corundum-type gallium sesquioxide was studied in DFT (PBEsol), where its theoretical lowest direct band-gap energy E_dir equals 2.925 eV. In the lab, it shows a smallest direct gap of 5.3 eV (α (corundum)).